Relaxed structures from a DFT study of the reaction PH3(g) → PH2* + H* (dissociative adsorption; PH2 goes to the Ga atom and H to the Bi atom) at two bonded surface atoms (bare Ga and bare Bi) on clean GaAs(110)

They can include metastable forms and reference structures, such as a clean host or a free molecule. Learned potentials proposed many of the starting structures, and made any amorphous part.

A slab (As29BiGa30H15P), relaxed in r2SCAN+rVV10 with the first 24 atoms held:
76
Lattice="11.9806 0 0 0 11.2954 0 0 0 25" pbc="T T F"
H 0 0.529 6.033
H 3.994 0.529 6.033
H 7.987 0.529 6.033
H 1.997 3.73 6
H 5.99 3.73 6
H 9.984 3.73 6
H 0 6.176 6.033
H 3.994 6.176 6.033
H 7.987 6.176 6.033
H 1.997 9.378 6
H 5.99 9.378 6
H 9.984 9.378 6
As 0 1.412 7.282
As 3.994 1.412 7.282
As 7.987 1.412 7.282
Ga 1.997 2.824 7.282
Ga 5.99 2.824 7.282
Ga 9.984 2.824 7.282
As 0 7.06 7.282
As 3.994 7.06 7.282
As 7.987 7.06 7.282
Ga 1.997 8.472 7.282
Ga 5.99 8.472 7.282
Ga 9.984 8.472 7.282
Ga 0.002 5.567 9.236
Ga 3.998 5.571 9.242
Ga 7.982 5.566 9.235
Ga 0.003 11.223 9.242
Ga 7.986 11.224 9.244
As 1.999 4.159 9.294
As 5.988 4.151 9.301
As 9.983 4.161 9.29
As 1.999 9.809 9.292
As 5.988 9.813 9.29
As 9.985 9.815 9.286
Ga 3.992 11.228 9.253
As 7.992 6.972 11.247
Ga 9.989 8.387 11.245
As 3.99 1.32 11.289
As 7.989 1.318 11.269
As 11.979 1.32 11.265
Ga 1.995 2.74 11.266
Ga 5.992 2.735 11.28
Ga 9.982 2.742 11.259
As 3.997 6.957 11.271
As 11.979 6.961 11.255
Ga 1.997 8.375 11.251
Ga 5.991 8.386 11.252
As 1.994 9.815 13.237
As 5.988 9.837 13.234
As 9.981 9.82 13.234
As 1.992 4.176 13.258
As 6.005 4.161 13.261
As 9.979 4.177 13.256
Ga 4.008 5.579 13.336
Ga 7.976 5.6 13.297
Ga 11.977 5.594 13.315
Ga -0.001 11.237 13.321
Ga 7.99 11.253 13.335
Ga 3.983 11.249 13.356
Ga 9.992 2.325 14.801
Ga 1.98 7.995 14.809
Ga 5.98 8.014 14.796
Ga 9.996 8 14.803
Ga 1.922 2.411 14.901
Ga 6.135 2.591 15.106
As 7.981 6.828 15.449
As 8.042 1.131 15.482
As 11.952 1.14 15.478
As 3.989 6.824 15.479
As 11.975 6.794 15.482
Bi 4.019 1.087 15.852
P 6.469 3.944 17.16
H 7.753 4.373 17.547
H 5.703 5.089 17.46
H 6.145 3.133 18.269

A slab (As29BiGa30H15P), relaxed in r2SCAN+rVV10 with the first 24 atoms held:
76
Lattice="11.9806 0 0 0 11.2954 0 0 0 25" pbc="T T F"
H 0 0.529 6.033
H 3.994 0.529 6.033
H 7.987 0.529 6.033
H 1.997 3.73 6
H 5.99 3.73 6
H 9.984 3.73 6
H 0 6.176 6.033
H 3.994 6.176 6.033
H 7.987 6.176 6.033
H 1.997 9.378 6
H 5.99 9.378 6
H 9.984 9.378 6
As 0 1.412 7.282
As 3.994 1.412 7.282
As 7.987 1.412 7.282
Ga 1.997 2.824 7.282
Ga 5.99 2.824 7.282
Ga 9.984 2.824 7.282
As 0 7.06 7.282
As 3.994 7.06 7.282
As 7.987 7.06 7.282
Ga 1.997 8.472 7.282
Ga 5.99 8.472 7.282
Ga 9.984 8.472 7.282
Ga 0.001 5.568 9.236
Ga 3.997 5.57 9.242
Ga 7.982 5.567 9.236
Ga 0.002 11.223 9.241
Ga 7.986 11.225 9.244
As 1.999 4.159 9.294
As 5.988 4.15 9.301
As 9.982 4.161 9.29
As 1.999 9.809 9.292
As 5.988 9.813 9.29
As 9.985 9.815 9.286
Ga 3.993 11.227 9.253
As 7.991 6.971 11.248
Ga 9.988 8.386 11.245
As 3.991 1.319 11.288
As 7.989 1.318 11.27
As 11.978 1.32 11.265
Ga 1.995 2.739 11.266
Ga 5.992 2.735 11.281
Ga 9.982 2.742 11.26
As 3.997 6.956 11.272
As 11.978 6.961 11.255
Ga 1.996 8.375 11.252
Ga 5.991 8.385 11.253
As 1.993 9.815 13.236
As 5.989 9.837 13.235
As 9.98 9.819 13.235
As 1.992 4.175 13.26
As 6.004 4.16 13.264
As 9.979 4.177 13.257
Ga 4.007 5.579 13.338
Ga 7.975 5.599 13.3
Ga 11.977 5.593 13.316
Ga 11.979 11.238 13.321
Ga 7.991 11.253 13.337
Ga 3.983 11.247 13.354
Ga 9.992 2.324 14.802
Ga 1.977 7.996 14.809
Ga 5.979 8.014 14.797
Ga 9.994 7.999 14.805
Ga 1.922 2.41 14.903
Ga 6.135 2.586 15.105
As 8.043 1.13 15.483
As 11.952 1.139 15.479
As 3.986 6.826 15.479
As 7.978 6.828 15.452
As 11.973 6.794 15.484
Bi 4.019 1.082 15.851
P 6.425 3.932 17.17
H 5.603 5.038 17.464
H 7.682 4.426 17.571
H 6.128 3.105 18.275
